Computed values

r2SCAN+D3(BJ)-ATM predicts that copper incorporated on the zinc sublattice (site 1 of 2) in alpha-zinc orthovanadate (1/6 substitution) has a total spin magnetic moment of the cell of 1 μB and a largest on-site spin moment of 0.679 μB.

r2SCAN+SOC gives the (100) surface plane of Mo2Rh2Pt5 intermetallic (C2/m, No. 12) (4.1 Å slab) a N(E) within ~0.2 eV of EF of 1.196 states/eV per atom.

PET-MAD-S 1.6+D3(BJ) (machine-learned potential) gives ordered Mg0.25Cd0.125Hg0.625Se0.25Te0.75 (P1, No. 1) an E_f of -0.46 eV atom⁻¹.

r2SCAN predicts that a neutral copper vacancy defect in NbPtCu intermetallic (P-6m2, No. 187) (36 atoms/cell) has an average outward displacement of the defect's nearest neighbors of -0.015 Å and a greatest distance moved by any host atom of 0.143 Å.